crystal & symmetry & system & theory & remark & binding energy Eb of the defect pair (negative for attraction) [eV] \\
\hline
In₈PoS₇Se₄ & P1, No. 1 & dopant pair: middle & PET-MAD-S 1.6 (machine-learned potential) & - & -0.003 \\
NiSb₇Te₆ & P1, No. 1 & dopant pair: middle & LDA+U & doubtful: it includes the strain energy of another functional's geometry & -0.439 \\
Al₄PbV₇C₄ & Cm, No. 8 & near pair & PBEsol & doubtful & -2.316 \\
In₂Al₁₆Cu₉Ag₉ & Cm, No. 8 & dopant pair: middle & r²SCAN+rVV10 & doubtful: it includes the strain energy of another functional's geometry & -0.128 \\
SnIn₆P₄As₂Sb & C2, No. 5 & distant dopant pair & r²SCAN & doubtful: the reference from which the result counts may be unsound & 0.036 \\
In₄FeTi₇N₄ & P3̄m1, No. 164 & dopant pair: middle & rMS-RPBEl & doubtful: it includes the strain energy of another functional's geometry & -0.205 \\
Si10C9Br & Cm & far pair & LDA & doubtful: it includes the strain energy of another functional's geometry & -0.344 \\
ScMg₁₁B₄N₁₂ & Cm, No. 8 & near pair & r²SCAN+rVV10 & doubtful & -0.232 \\
Ir₄Mo₁₁Cd & Immm, No. 71 & near pair & PBEsol & doubtful & -0.682 \\
Ti₅Zr₃PN₇ & P1, No. 1 & near pair & OFR2 & doubtful: it includes the strain energy of another functional's geometry & -0.497 \\
Pd₂₅Ta₉Si₂ & Cm, No. 8 & near pair & PBEsol & doubtful & 0.938 \\
SnIn₇As₅Sb & P1, No. 1 & distant dopant pair & SevenNet-0 (machine-learned potential) & - & -0.009 \\